{"compound": "Be15PtSe16", "space_group": "C2/m", "method": "r2SCANh", "magnetic moment per atom [μ_B/atom]": 0.0}
{"compound": "monoclinic PbZn31Te32", "space_group": "Pm", "method": "r2SCAN+rVV10", "magnetic moment per atom [μ_B/atom]": 0.0}
{"compound": "TaPt7", "space_group": "P-6m2", "method": "r²SCAN", "magnetic moment per atom [μ_B/atom]": 0.0}
{"compound": "rhombohedral CuAsO3", "space_group": "R-3", "method": "r2SCAN+D4", "magnetic moment per atom [μ_B/atom]": 0.0}
{"compound": "Rb2CaO2", "space_group": "Pbcn", "method": "r²SCAN", "magnetic moment per atom [μ_B/atom]": 0.0}
{"compound": "rhombohedral AgCuSc2O4", "space_group": "R-3m", "method": "r2SCAN+rVV10", "magnetic moment per atom [μ_B/atom]": 0.0}
{"compound": "cubic HfGe8Si7", "space_group": "F-43m", "method": "r²SCAN", "magnetic moment per atom [μ_B/atom]": 0.0}
{"compound": "hexagonal Pr4Th6H6Se15", "space_group": "P63/m", "method": "r²SCAN", "remark": "4f moments left out", "magnetic moment per atom [μ_B/atom]": 0.0}
{"compound": "monoclinic Na2As7Te12", "space_group": "C2/m", "method": "r²SCAN", "magnetic moment per atom [μ_B/atom]": 0.0}
{"compound": "cubic LiBiS2", "space_group": "Fd-3m", "method": "r2SCAN+rVV10", "magnetic moment per atom [μ_B/atom]": 0.0}
{"compound": "pyrochlore Lu2Ge2O7", "space_group": "Fd-3m", "method": "r²SCAN", "magnetic moment per atom [μ_B/atom]": 0.0}
{"compound": "tetragonal Mn2Fe9Hg3", "space_group": "P4/mmm", "method": "r²SCAN", "remark": "the magnetic order is undecided", "magnetic moment per atom [μ_B/atom]": 0.0}